Compound & Case & Method & Remark & Excess activation energy of vacancy-mediated hopping over Ir's own (hop barrier difference less vacancy binding) [eV] \\
\hline
substitutional germanium on an iridium site in a-Ir₄₅Ta₅₅ & avg. over sites & RPBE on r2SCAN geometries & the same calculation in r2SCAN missed its lab check; a learned potential made the glass; only 2 sites gave a value; sites were chosen for an easy hop of the host's atom & -0.56 \\